| formula | case | theory | net Bader charge of the reacting Ru atom at the TS [e] | net Bader charge of the reacting C atom at the TS [e] | net Bader charge of the reacting H atom at the TS [e] |
|---|---|---|---|---|---|
| clean (0001) surface of ruthenium | reaction Hf(NMe2)4 → C8H23HfN4* + H* (by C-H scission; Hf(NMe2)4 = tetrakis(dimethylamido)hafnium) at a full inhibitor layer of 1,2-ethanedithiol (bound by ethanedithiol → C2H5S2* + ½ H2; 3.2 per nm²), less one molecule per cell,, 1.57 nm² periodic slab model | r²SCAN+rVV10 | 0.05 | 0.22 | -0.03 |